At the MS0 level, Y2Ag2Sn (100) (P4/mbm) (film thickness 15.2 Å) shows a N(E) within ~0.2 eV of E_F of 0.720 states/eV per atom. According to optPBE-vdW, La2RuZn4 (100) (P4/nmm) (film thickness 7.1 Å) has a N(E) within ~0.2 eV of E_F of 0.491 states/eV per atom. According to GAM, Sc4IrCoNi2 (11-20) (R-3m) (film thickness 11.1 Å) has a N(E) within ~0.2 eV of E_F of 0.670 states/eV per atom. At the PBEsol level, TiCrIrZn (F-43m) shows a N(E) within ~0.2 eV of E_F of 0.263 states/eV per atom, a mean Fermi velocity ⟨v_F⟩ of 2.295 10⁵ m/s, a spin polarisation in the vicinity of the Fermi level of -69.54 %, a G_VRH of 92.62 GPa, an E_Hill of 239.9 GPa and a c11 of 268.0 GPa. At the PBEsol level, Ba2Mg3Pt2 (110) (C2/m) (film thickness 4.0 Å) shows a N(E) within ~0.2 eV of E_F of 0.579 states/eV per atom. According to PBEsol, ReB2-type ruthenium diboride has a N(E) within ~0.2 eV of E_F of 0.374 states/eV per atom. According to HSE06, WCr2 (10-10) (P63/mmc) (film thickness 4.1 Å) has a N(E) within ~0.2 eV of E_F of 0.351 states/eV per atom. According to r²SCAN, CaNi2In2 (010) (C2/m) (film thickness 8.0 Å) has a N(E) within ~0.2 eV of E_F of 0.660 states/eV per atom. According to r²SCAN, a (101)-oriented film of VCu2 (slab thickness ca. 10 Å, Miller indices {331} referred to the underlying cubic lattice) has a N(E) within ~0.2 eV of E_F of 0.901 states/eV per atom. According to HSE06, Ni8ZnSi2 (010) (Immm) (film thickness 9.3 Å) has a N(E) within ~0.2 eV of E_F of 0.384 states/eV per atom. At the r2SCAN+SOC level, Au3In4Sn2 (100) (I-4m2) (film thickness 9.3 Å) shows a N(E) within ~0.2 eV of E_F of 0.396 states/eV per atom. According to HSE06, Ca2ScCu9 (100) (C2/m) (film thickness 12.2 Å) has a N(E) within ~0.2 eV of E_F of 0.370 states/eV per atom.